SrY2PO2N3 (space group Fmm2) was studied in r2SCAN meta-GGA, where its magnetization M equals 0.0 μB per atom.
Mn3Pd5CuPb(0 0 1) (space group Pmm2) was studied in r2SCAN meta-GGA (remark: on the second side of (001), S next to Pb and Pd, H to Pd), where its activation barrier E_a for H2S(ads) dissociation calculated with the r2SCAN functional equals 0.25 eV, its H2S dissociation barrier starting from the gas-phase molecule at the r2SCAN level equals 0.06 eV and its energy of the H2S dissociation transition state with the r2SCAN functional equals 0.06 eV.